We ran r2SCAN meta-GGA on RbCoOsP<sub>2</sub> (space group I-4m2, #119) and found that its formation enthalpy is -0.57 eV atom⁻¹.